First-principles data

Formula & Case & Functional & Remark & a$_{iso}$(¹⁴N) [MHz] & ¹⁴N anisotropic hyperfine constant b (A∥ = a + 2b) [MHz] \\
\hline
c-boron nitride & complex formed by boron-site carbon and boron-site carbon (C$_\text{B}$–C$_\text{B}$), charge +1, spin 1/2, about Cs symmetry, nucleus: N with 1 C at 1.42 Å and 2 B at 1.53 Å, 2.09 Å from the atom with the most spin & r2SCAN on HSE06 geometries & in a test radical the isotropic part was over 25% off the all-electron value & 70.9 & 8.71 \\